Computed values

Compound  Symmetry  System  Method  Calculated Eg [eV]  measured
Ti2Nb3Co4CuGe5  C2  -  HSE06 hybrid DFT  1.40  -
ZnZrTe  P4/nmm  -  r²SCAN+rVV10  0.00  -
Sr4Ga8Ge15  I-42m  -  HSE06 hybrid DFT  0.49  -
Tl4Si2Te5Se  P-1  -  HSE06 hybrid DFT  1.04  -
scheelite-type BaMoO4  I41/a  start: r²SCAN  GW (G₀W₀@r²SCAN)  6.61  optical gap = 4.47 eV (scheelite, powder, ball-milled 30 min at 850 rpm, crystallite size 27 nm, UV-Vis absorption)
KYMg2Se4  P-3m1  -  HSE06 hybrid DFT  3.03  -
TlAgZn2As2Se6  I222  -  HSE06 hybrid DFT  1.88  -
LaAgO2  R-3m  -  r²SCANh  4.05  -
Ba6HfTe4S6  P-3  -  HSE06 hybrid DFT  0.59  -
MgZn7O8  Cm  -  HSE06 hybrid DFT  2.82  -
MgAs2  I4_122  -  HSE06 hybrid DFT  1.50  -
Ga2GeSi2As2Se2  C2  -  r²SCANh  1.94  -
(NO)(B2F7)  P2_1  -  HSE06 hybrid DFT  5.08  -
ZnGa4P4S  R3m  -  HSE06 hybrid DFT  1.27  -
LaTiO2N  I212121  -  HSE06 hybrid DFT  2.29  -
AgAu4I4Cl  I2_12_12_1  -  HSEsol  2.57  -
Ca2PbTi2Ta2O12  P1  -  HSE06 hybrid DFT  3.51  -
CuAlS2  I-42d  -  HSE06 hybrid DFT  2.89  CuAlS2 (chalcopyrite, I-42d): band gap = 3.49 eV (direct)
CdZnGe2P4  I-4  -  HSE06+D3  1.96  -
Ba2Si3O6(TeO3)2  P2_13  -  DD-r²SCANH with spin-orbit coupling  6.31  -
SbAs9Cl26  P1  -  rev-vdW-DF2  1.49  -
LiBTe2  I-42d  -  HSE06 hybrid DFT  1.88  -
Sc3MoN4  P2/c  -  HSE06 hybrid DFT  1.28  -
La3Ti2Ge2Si2N11  Pba2  -  r2SCAN meta-GGA  2.81  -
Pd2SeI2  P4_12_12  -  an optimally tuned hybrid with spin-orbit coupling  2.14  -
calcium peroxide  I4/mmm  -  HSE06 hybrid DFT  5.00  -
ZrAt2  P6_3/mmc  -  HSE06 hybrid DFT  0.64  -
Ca2La3Nb3O14  P1  -  HSE06 hybrid DFT  4.75  -
W3MoB4Se11S  P-3m1  -  r²SCAN+rVV10  1.38  -
CdGaAsSe  P3m1  -  r2SCAN meta-GGA  0.63  -
Fe2CoAs2P4  P-1  -  HSE06 hybrid DFT  1.42  -
Rb2Sn2O3  I2_13  -  TASK  2.63  -